DFT results

| Compound | System | Method | Remark | Result |
|---|---|---|---|---|
| V_O + N near the interface of a-SiO2 on a-InGaZnO4 | a-InGaZnO4 side of interface 1, d = 1.3 Å | HISS | one site in one model; not checked against measurements | binding energy of N relative to a free N atom (positive if bound), charge state +1 before and after binding 2.86 eV; binding energy of N relative to a free N atom (positive if bound), charge state 0 before and after binding 4.07 eV; detachment energy of nitrogen as a free atom when the Fermi level lies at the conduction band edge of amorphous InGaZnO4 4.79 eV |
| O vacancy with added N near the interface of amorphous HfO2 on monolayer WSe2 | a-HfO2 side of interface 1, d = 2.0 Å | HSE06+D3(BJ) | one site in one model; includes a wider rearrangement of the stack; not checked against measurements | binding energy of N relative to a free N atom (positive if bound), charge state +1 before and after binding 5.44 eV |
| an O vacancy with added N near the interface of amorphous HfO2 on amorphous In3GaZn2O8 | 6.4 Å into the amorphous In3GaZn2O8 from interface 1 | HISS | one site in one model; includes a wider rearrangement of the stack; not checked against measurements | binding energy of N relative to a free N atom (positive if bound), charge state +1 before and after binding 2.99 eV |
| O vacancy with added N near the interface of SiO2 on Si3N4 | a-Si3N4 side of interface 1, d = 0.2 Å | r²SCAN | one site in one model; the defect moves or rebonds away from this site; not checked against measurements | binding energy of N relative to a free N atom (positive if bound), charge state +1 before and after binding 5.48 eV |
| V_O + N near the interface of a-Al2O3 on a-In3GaZn2O8 | a-In3GaZn2O8 side of interface 1, d = 0.4 Å | HISS | one site in one model; a lower structure may be missing; not checked against measurements | binding energy with respect to atomic N (positive = exothermic binding) at EF = EV + Eg/2 of amorphous In3GaZn2O8 -0.07 eV; detachment energy of nitrogen as a free atom when the Fermi level lies at the conduction band edge of amorphous In3GaZn2O8 3.23 eV |
| V_O + N near the interface of a-HfO2 on a-InGaZn4O7 | a-InGaZn4O7 side of interface 1, d = 1.8 Å | HSE06 | one site in one model; a lower structure may be missing; includes a wider rearrangement of the stack; not checked against measurements | binding energy of N relative to a free N atom (positive if bound), charge state +2 before and after binding 1.96 eV; energy gain on capture of a free N atom (positive if bound), Fermi level at the a-InGaZn4O7 valence band maximum 5.97 eV; binding energy with respect to atomic N (positive = exothermic binding) at EF = EV + Eg/2 of amorphous InGaZn4O7 3.50 eV |
| V_O + N near the interface of a-Al2O3 on a-InGaZnO4 | a-Al2O3 side of interface 2, d = 1.4 Å | HISS | one site in one model; a nearby site is lower; a lower state of another sort isn't counted; a lower structure may be missing; not checked against measurements | binding energy of N relative to a free N atom (positive if bound), charge state +2 before and after binding 0.70 eV; binding energy with respect to atomic N (positive = exothermic binding) at EF = EV + Eg/2 of amorphous InGaZnO4 1.38 eV; detachment energy of nitrogen as a free atom when the Fermi level lies at the conduction band edge of amorphous InGaZnO4 5.59 eV |
| V_O + N near the interface of a-Al2O3 on a-InGa3Zn2O8 | a-Al2O3 side of interface 1, d = 5.2 Å | HSE06 | one site in one model; not checked against measurements | binding energy of N relative to a free N atom (positive if bound), charge state +1 before and after binding 4.30 eV; binding energy of N relative to a free N atom (positive if bound), charge state 0 before and after binding 6.13 eV |
| vacant O site with N introduced at the defect near the boundary between HfO2 and (001)-oriented Si | 0.3 Å into the amorphous HfO2 from interface 1, the upper (001) face of Si against HfO2 | HISS | one site in one model; the defect moves or rebonds away from this site; a nearby site is lower; not checked against measurements | binding energy Eb with respect to a free N atom (EF at the Si CBM, Eb > 0 if bound) 7.22 eV |